At the r²SCAN level, the (02-21) facet of bismuth magnesium titanate (Bi$_2$MgTiO$_6$) in R3, #146 (remark: perhaps lowered by a distortion) shows a surface energy γ of 0.92 J/m².

According to r²SCAN, a (100)-oriented Cu$_2$SnSe$_2$S surface in Cmc2$_1$, #36 has a surface energy γ of 0.21 J/m².

According to r2SCAN+rVV10, a (101)-oriented Al$_4$SiC$_4$ surface in Pnma, #62 has a surface energy γ of 2.29 J/m².

According to r²SCAN, a (211)-oriented chalcopyrite BeSnAs$_2$ surface in I-42d, #122 has a surface energy γ of 0.88 J/m².

At the r²SCAN level, the (101) surface of EuCoGe3 in I4mm shows a surface energy γ of 1.14 J/m².

According to r²SCAN, a (0001)-oriented Nd$_2$Al$_3$Si surface in P6/mmm, #191 has a surface energy γ of 1.50 J/m².

According to r²SCAN, a (210)-oriented Heusler Cu$_2$TiIn surface in Fm-3m, #225 has a surface energy γ of 1.67 J/m².

According to r²SCAN, the (112) surface of AgMgGaTe3 in Cm has a surface energy γ of 0.31 J/m².

According to r²SCAN, the (20-1) facet of gittinsite (CaZrSi$_2$O$_7$) (remark: may be polar) has a surface energy γ of 1.81 J/m².

According to r2SCAN+rVV10, a (100)-oriented AcBi$_3$S$_6$ surface in P2$_1$/m, #11 has a surface energy γ of 0.51 J/m².

According to r²SCAN, a (010)-oriented V$_3$C surface in Cmcm, #63 has a surface energy γ of 2.60 J/m².

According to r2SCAN+rVV10, a (210)-oriented HgCd$_4$S$_5$ surface in I-4, #82 has a surface energy γ of 0.54 J/m².